Simulation summary

| Formula | Case | Method | Remark | Result |
|---|---|---|---|---|
| Ru substituting for Ti at the coincidence interface of C54 TiSi2(001) with two sheets of graphene | one solute atom per 0.59 nm², matched at 1:4 surface cells, rotated by 0.1°, graphene strained by -2.8% and -3.4%, with a the shortest axis and c the longest | rev-vdW-DF2 | not checked against measurements; an idealized interface, with no sites tried inside the graphene | segregation energy at the most stable site, relative to a substitutional site in bulk TiSi2 (negative = favorable segregation) -0.35 eV |
| C54 TiSi2 with Ni substituted on Ti sites at the (131) twin boundary | on the Ti site 3.2 Å from the boundary plane, 1 solute atom per 0.73 nm², a < b < c setting | r²SCAN | not checked against measurements | E_seg relative to a substitutional site in bulk TiSi2 (negative if bound) 0.18 eV |